* ZnAlAsSe (R3m): DFT-r2SCAN optical dielectric constant calculated with r2SCAN 7.28